Computed values

La_Hf at the 180° domain wall on (010) in polar orthorhombic Hf0.5Zr0.5O2 (space group Pca2_1), tetragonal pattern kept, polar layers in register, cations ordered in planes alternating along c, -2% biaxial strain across the polar axis, charge -1, defect at (0, 0, 0) of the non-polar parent cell, one defect per 53 Å² of wall; LDA on r²SCAN+rVV10 geometries (remark: not checked against measurements; uncorrected for its images' field, which can attract the wall); magnitude of the defect energy difference between the two domains: 0.021 eV